Crystal; Space group; Case; Method; Remark; Surface energy [J/m²]
Bi2Ti2O7 (bismuth pyrotitanate); Fd-3m, no. 227; (4 1 1)-oriented surface; r2SCAN; perhaps lowered by a distortion; 0.97